Calculated properties

Crystal, Symmetry, System, Method, Remark, Result
AlBeBO₄, No. 63, -, r2SCAN, -, bulk modulus 259 GPa
VPtSbS₆, No. 10, -, r2SCAN+rVV10, -, formation energy -0.58 eV/atom
(001) NdCsTe₄ surface, No. 125, "same facet, different termination", r2SCAN+rVV10, may be polar, surface energy 0.63 J/m2
NiSc2O5, P-1, -, r2SCAN+U, -, formation energy -2.65 eV/atom
FeLi₂O₃, No. 36, -, r2SCAN+U, -, formation energy -1.74 eV/atom
(041) CoZr₃ surface, No. 63, -, r2SCAN, -, surface energy 1.74 J/m2
(H3O)LiSO4, Pna21, -, r2SCAN, -, bulk modulus 35 GPa
InPd₃Si₄, No. 12, -, r2SCAN, -, formation energy -0.30 eV/atom